First-principles data

Crystal, Symmetry, Case, Method, Remark, ⁴⁷Ti isotropic hyperfine coupling constant [MHz], "Axial component of the ⁴⁷Ti hyperfine tensor, (A∥ − a_iso)/2 [MHz]", Nuclear quadrupole coupling constant C_Q of ⁴⁷Ti [MHz], EFG asymmetry parameter η, ∫(ρ↑ − ρ↓) dV over the atom's Voronoi cell [electrons], N_s↑ − N_s↓ in the atom's PAW sphere [electrons]
anatase TiO₂, "I4₁/amd, #141", "Ti-site Sc, charge 0, spin 1/2, about C2v symmetry, nucleus: Ti with 6 O at 1.83 to 2.09 Å, 2.09 Å from the atom with the most spin, mean of 2 alike", DFT-HSE06, "a lower, rearranged state exists", 3.00, -0.18, 22.9, 0.41, -0.022, -0.001